{"formula": "ordered Mg0.75Cd0.25Te", "sg": "No. 215", "case": "Mg-site Mo, chemically ordered alloy", "xc": "r2SCAN+rVV10", "Q_Bader(Mo), q = +2 [e]": 0.97, "Q_Bader(Mo), q = +1 [e]": 0.92, "Q_Bader(Mo), q = -1 [e]": 0.54}